Simulation summary

| Formula | Symmetry | System | Theory | N(E) within ~0.4 eV of EF [states/eV per atom] |
|---|---|---|---|---|
| tetragonal Al11 Ti5 | P4mm, No. 99 | Zn atom occupying an Al lattice site (Zn_Al) (site 7 of 7), substitution level 1/22 | r2SCAN | 0.441 |
| cubic In2 Ir1 | Fm3̄m, No. 225 | - | LAK | 0.427 |